{"formula": "orthorhombic As2La3Te", "sg": "Immm", "xc": "r2SCAN+rVV10", "electric field gradient (EFG) V_zz at arsenic nuclei [×10²¹ V/m²]": 2.26, "electric field gradient asymmetry η at the arsenic nucleus": 0.39, "modulus of the arsenic nuclear quadrupole coupling e²Qq/h [MHz]": 17.0, "highest-frequency As NQR line [MHz]": 8.70, "electric field gradient (EFG) V_zz at tellurium nuclei [×10²¹ V/m²]": -4.36, "electric field gradient asymmetry η at the tellurium nucleus": 0.00}
{"formula": "rhombohedral BrCaPZn", "sg": "R-3m", "xc": "r2SCAN+rVV10", "electric field gradient (EFG) V_zz at calcium nuclei [×10²¹ V/m²]": -0.005, "electric field gradient asymmetry η at the calcium nucleus": 0.00, "modulus of the calcium nuclear quadrupole coupling e²Qq/h [MHz]": 0.0054, "highest-frequency Ca NQR line [MHz]": 0.0012, "electric field gradient (EFG) V_zz at zinc nuclei [×10²¹ V/m²]": 0.84, "electric field gradient asymmetry η at the zinc nucleus": 0.00}
{"formula": "monoclinic Bi4Rh2Sr3", "sg": "C2/m", "xc": "r2SCAN+rVV10", "electric field gradient (EFG) V_zz at rhodium nuclei [×10²¹ V/m²]": 2.59, "electric field gradient asymmetry η at the rhodium nucleus": 0.38}
{"formula": "Ca2Cu7Al12", "sg": "P-3", "xc": "DFT (r2SCAN)", "electric field gradient (EFG) V_zz at calcium nuclei [×10²¹ V/m²]": -1.48, "electric field gradient asymmetry η at the calcium nucleus": 0.00, "modulus of the calcium nuclear quadrupole coupling e²Qq/h [MHz]": 1.46, "highest-frequency Ca NQR line [MHz]": 0.314}
{"formula": "YScHf2As4", "sg": "P2/m", "xc": "DFT (r2SCAN)", "electric field gradient (EFG) V_zz at yttrium nuclei [×10²¹ V/m²]": 0.62, "electric field gradient asymmetry η at the yttrium nucleus": 0.63, "electric field gradient (EFG) V_zz at scandium nuclei [×10²¹ V/m²]": 0.48, "electric field gradient asymmetry η at the scandium nucleus": 0.34, "modulus of the scandium nuclear quadrupole coupling e²Qq/h [MHz]": 2.58, "highest-frequency Sc NQR line [MHz]": 0.546}
{"formula": "1T-Ta2CS2", "sg": "P-3m1", "xc": "r2SCAN+rVV10", "electric field gradient (EFG) V_zz at sulfur nuclei [×10²¹ V/m²]": -1.71, "electric field gradient asymmetry η at the sulfur nucleus": 0.00, "modulus of the sulfur nuclear quadrupole coupling e²Qq/h [MHz]": 2.86, "highest-frequency S NQR line [MHz]": 1.43}
{"formula": "V2Ni3Pd", "sg": "Pmm2", "xc": "DFT (r2SCAN)", "electric field gradient (EFG) V_zz at palladium nuclei [×10²¹ V/m²]": 6.92, "electric field gradient asymmetry η at the palladium nucleus": 0.34, "modulus of the palladium nuclear quadrupole coupling e²Qq/h [MHz]": 110, "highest-frequency Pd NQR line [MHz]": 32.4}
{"formula": "orthorhombic Mn2Se4Y", "sg": "Cmcm", "xc": "DFT (r2SCAN)", "electric field gradient (EFG) V_zz at yttrium nuclei [×10²¹ V/m²]": 6.70, "electric field gradient asymmetry η at the yttrium nucleus": 0.77, "electric field gradient (EFG) V_zz at manganese nuclei [×10²¹ V/m²]": -3.40, "electric field gradient asymmetry η at the manganese nucleus": 0.11, "modulus of the manganese nuclear quadrupole coupling e²Qq/h [MHz]": 27.1, "highest-frequency Mn NQR line [MHz]": 8.12}
{"formula": "Sr2RhPdIn4", "sg": "Amm2", "xc": "DFT (r2SCAN)", "electric field gradient (EFG) V_zz at rhodium nuclei [×10²¹ V/m²]": 5.88, "electric field gradient asymmetry η at the rhodium nucleus": 0.27, "electric field gradient (EFG) V_zz at palladium nuclei [×10²¹ V/m²]": 8.21, "electric field gradient asymmetry η at the palladium nucleus": 0.21, "modulus of the palladium nuclear quadrupole coupling e²Qq/h [MHz]": 131, "highest-frequency Pd NQR line [MHz]": 38.9}
{"formula": "tetragonal AlNiTi2", "sg": "P4/mmm", "xc": "DFT (r2SCAN)", "electric field gradient (EFG) V_zz at titanium nuclei [×10²¹ V/m²]": 0.76, "electric field gradient asymmetry η at the titanium nucleus": 0.00, "modulus of the titanium nuclear quadrupole coupling e²Qq/h [MHz]": 4.56, "highest-frequency Ti NQR line [MHz]": 0.976, "electric field gradient (EFG) V_zz at nickel nuclei [×10²¹ V/m²]": -3.99, "electric field gradient asymmetry η at the nickel nucleus": 0.00}
{"formula": "hexagonal AgSbSr", "sg": "P63/mmc", "xc": "r2SCAN+rVV10", "electric field gradient (EFG) V_zz at antimony nuclei [×10²¹ V/m²]": -12.6, "electric field gradient asymmetry η at the antimony nucleus": 0.00, "modulus of the antimony nuclear quadrupole coupling e²Qq/h [MHz]": 166, "highest-frequency Sb NQR line [MHz]": 49.7}
{"formula": "rhombohedral AcCsSe2", "sg": "R-3m", "xc": "r2SCAN+rVV10", "electric field gradient (EFG) V_zz at selenium nuclei [×10²¹ V/m²]": 0.20, "electric field gradient asymmetry η at the selenium nucleus": 0.00}
{"formula": "trigonal Cl6CsSbSr", "sg": "P312", "xc": "r2SCAN+rVV10", "electric field gradient (EFG) V_zz at chlorine nuclei [×10²¹ V/m²]": 9.78, "electric field gradient asymmetry η at the chlorine nucleus": 0.24, "modulus of the chlorine nuclear quadrupole coupling e²Qq/h [MHz]": 19.3, "highest-frequency Cl NQR line [MHz]": 9.75}
{"formula": "K2Bi2SeS3", "sg": "P1", "xc": "r2SCAN+rVV10", "electric field gradient (EFG) V_zz at selenium nuclei [×10²¹ V/m²]": 24.7, "electric field gradient asymmetry η at the selenium nucleus": 0.93}
{"formula": "monoclinic Ag2O6SrTe", "sg": "P21/c", "xc": "DFT (r2SCAN)", "electric field gradient (EFG) V_zz at tellurium nuclei [×10²¹ V/m²]": 10.1, "electric field gradient asymmetry η at the tellurium nucleus": 0.36}
{"formula": "trigonal B2BaF2O6Zn3", "sg": "P-3", "xc": "DFT (r2SCAN)", "electric field gradient (EFG) V_zz at barium nuclei [×10²¹ V/m²]": 5.04, "electric field gradient asymmetry η at the barium nucleus": 0.00, "modulus of the barium nuclear quadrupole coupling e²Qq/h [MHz]": 28.8, "highest-frequency Ba NQR line [MHz]": 14.4, "electric field gradient (EFG) V_zz at boron nuclei [×10²¹ V/m²]": 2.66, "electric field gradient asymmetry η at the boron nucleus": 0.00}
{"formula": "RbAl(SeO3)(SeO4)", "sg": "R-3m", "xc": "DFT (r2SCAN)", "electric field gradient (EFG) V_zz at aluminum nuclei [×10²¹ V/m²]": 1.46, "electric field gradient asymmetry η at the aluminum nucleus": 0.00, "modulus of the aluminum nuclear quadrupole coupling e²Qq/h [MHz]": 5.19, "highest-frequency Al NQR line [MHz]": 1.56}
{"formula": "cubic Ba2BiO6Sc", "sg": "Fm-3m", "xc": "DFT (r2SCAN)", "electric field gradient (EFG) V_zz at barium nuclei [×10²¹ V/m²]": 0.00, "electric field gradient (EFG) V_zz at bismuth nuclei [×10²¹ V/m²]": 0.00, "electric field gradient (EFG) V_zz at scandium nuclei [×10²¹ V/m²]": 0.00, "electric field gradient (EFG) V_zz at oxygen nuclei [×10²¹ V/m²]": 8.87, "electric field gradient asymmetry η at the oxygen nucleus": 0.00, "modulus of the oxygen nuclear quadrupole coupling e²Qq/h [MHz]": 5.49}
{"formula": "Li2In(HPO4)(PO4)", "sg": "P21", "xc": "DFT (r2SCAN)", "electric field gradient (EFG) V_zz at indium nuclei [×10²¹ V/m²]": 4.57, "electric field gradient asymmetry η at the indium nucleus": 0.78, "modulus of the indium nuclear quadrupole coupling e²Qq/h [MHz]": 85.3, "highest-frequency In NQR line [MHz]": 13.5, "electric field gradient (EFG) V_zz at hydrogen nuclei [×10²¹ V/m²]": 1.73, "electric field gradient asymmetry η at the hydrogen nucleus": 0.17}
{"formula": "triclinic C5H8ClN5O6", "sg": "P-1", "xc": "r2SCAN+rVV10", "electric field gradient (EFG) V_zz at chlorine nuclei [×10²¹ V/m²]": -0.86, "electric field gradient asymmetry η at the chlorine nucleus": 0.59, "modulus of the chlorine nuclear quadrupole coupling e²Qq/h [MHz]": 1.70, "highest-frequency Cl NQR line [MHz]": 0.897}
{"formula": "TlCuF5", "sg": "C2/c", "xc": "r2SCAN+U", "electric field gradient (EFG) V_zz at thallium nuclei [×10²¹ V/m²]": -36.9, "electric field gradient asymmetry η at the thallium nucleus": 0.05, "electric field gradient (EFG) V_zz at copper nuclei [×10²¹ V/m²]": -26.2, "electric field gradient asymmetry η at the copper nucleus": 0.39, "modulus of the copper nuclear quadrupole coupling e²Qq/h [MHz]": 139, "highest-frequency Cu NQR line [MHz]": 71.4}
{"formula": "tetragonal GeSi2V5", "sg": "I4/mcm", "xc": "DFT (r2SCAN)", "electric field gradient (EFG) V_zz at germanium nuclei [×10²¹ V/m²]": 4.04, "electric field gradient asymmetry η at the germanium nucleus": 0.00, "modulus of the germanium nuclear quadrupole coupling e²Qq/h [MHz]": 19.1, "highest-frequency Ge NQR line [MHz]": 3.19, "electric field gradient (EFG) V_zz at silicon nuclei [×10²¹ V/m²]": 1.83, "electric field gradient asymmetry η at the silicon nucleus": 0.37}
{"formula": "rhombohedral BaCuPt2", "sg": "R3m", "xc": "DFT (r2SCAN)", "electric field gradient (EFG) V_zz at barium nuclei [×10²¹ V/m²]": -15.1, "electric field gradient asymmetry η at the barium nucleus": 0.00, "modulus of the barium nuclear quadrupole coupling e²Qq/h [MHz]": 86.1, "highest-frequency Ba NQR line [MHz]": 43.0, "electric field gradient (EFG) V_zz at copper nuclei [×10²¹ V/m²]": 7.19, "electric field gradient asymmetry η at the copper nucleus": 0.00}
{"formula": "tetragonal B2N3Ni2Zr3", "sg": "I4/mmm", "xc": "DFT (r2SCAN)", "electric field gradient (EFG) V_zz at nickel nuclei [×10²¹ V/m²]": -1.32, "electric field gradient asymmetry η at the nickel nucleus": 0.00, "modulus of the nickel nuclear quadrupole coupling e²Qq/h [MHz]": 5.16, "highest-frequency Ni NQR line [MHz]": 2.58, "electric field gradient (EFG) V_zz at boron nuclei [×10²¹ V/m²]": -0.66, "electric field gradient asymmetry η at the boron nucleus": 0.00}
{"formula": "orthorhombic Cl5Cs2InK", "sg": "Cmc21", "xc": "r2SCAN+rVV10", "electric field gradient (EFG) V_zz at potassium nuclei [×10²¹ V/m²]": -1.66, "electric field gradient asymmetry η at the potassium nucleus": 0.85, "modulus of the potassium nuclear quadrupole coupling e²Qq/h [MHz]": 2.42, "highest-frequency K NQR line [MHz]": 1.35, "electric field gradient (EFG) V_zz at indium nuclei [×10²¹ V/m²]": 3.74, "electric field gradient asymmetry η at the indium nucleus": 0.57}
{"formula": "tetragonal CTi2ZnZr", "sg": "P4/mmm", "xc": "DFT (r2SCAN)", "electric field gradient (EFG) V_zz at carbon nuclei [×10²¹ V/m²]": 0.23, "electric field gradient asymmetry η at the carbon nucleus": 0.09}
{"formula": "cubic Al4ScTi", "sg": "F-43m", "xc": "DFT (r2SCAN)", "electric field gradient (EFG) V_zz at scandium nuclei [×10²¹ V/m²]": 0.00, "electric field gradient (EFG) V_zz at titanium nuclei [×10²¹ V/m²]": 0.00, "electric field gradient (EFG) V_zz at aluminum nuclei [×10²¹ V/m²]": 0.31, "electric field gradient asymmetry η at the aluminum nucleus": 0.00, "modulus of the aluminum nuclear quadrupole coupling e²Qq/h [MHz]": 1.09, "highest-frequency Al NQR line [MHz]": 0.327}
{"formula": "monoclinic Pt4Si3Zn", "sg": "Pm", "xc": "DFT (r2SCAN)", "electric field gradient (EFG) V_zz at zinc nuclei [×10²¹ V/m²]": -2.64, "electric field gradient asymmetry η at the zinc nucleus": 0.12, "modulus of the zinc nuclear quadrupole coupling e²Qq/h [MHz]": 7.77, "highest-frequency Zn NQR line [MHz]": 2.32}
{"formula": "ZnMnCr2O6", "sg": "R3", "xc": "r2SCAN+U", "electric field gradient (EFG) V_zz at zinc nuclei [×10²¹ V/m²]": 4.21, "electric field gradient asymmetry η at the zinc nucleus": 0.00, "modulus of the zinc nuclear quadrupole coupling e²Qq/h [MHz]": 12.4, "highest-frequency Zn NQR line [MHz]": 3.72, "electric field gradient (EFG) V_zz at manganese nuclei [×10²¹ V/m²]": 0.53, "electric field gradient asymmetry η at the manganese nucleus": 0.00}
{"formula": "monoclinic Cr2K4O7", "sg": "C2", "xc": "r2SCAN+U", "electric field gradient (EFG) V_zz at chromium nuclei [×10²¹ V/m²]": -6.52, "electric field gradient asymmetry η at the chromium nucleus": 0.26, "modulus of the chromium nuclear quadrupole coupling e²Qq/h [MHz]": 23.7, "highest-frequency Cr NQR line [MHz]": 12.0}
{"formula": "TlCrP2S7", "sg": "C2", "xc": "DFT (r2SCAN)", "electric field gradient (EFG) V_zz at phosphorus nuclei [×10²¹ V/m²]": 3.19, "electric field gradient asymmetry η at the phosphorus nucleus": 0.24}
{"formula": "orthorhombic AsCaMgSbSr", "sg": "Cmc21", "xc": "r2SCAN+rVV10", "electric field gradient (EFG) V_zz at strontium nuclei [×10²¹ V/m²]": 4.00, "electric field gradient asymmetry η at the strontium nucleus": 0.74, "modulus of the strontium nuclear quadrupole coupling e²Qq/h [MHz]": 29.5, "highest-frequency Sr NQR line [MHz]": 4.69, "electric field gradient (EFG) V_zz at calcium nuclei [×10²¹ V/m²]": 1.63, "electric field gradient asymmetry η at the calcium nucleus": 0.39}